Computed values

Rb2ReBr4F2 (C2/m) was studied in HSE06 hybrid DFT, where its calculated smallest valence-to-conduction band separation at the same k-point equals 2.80 eV.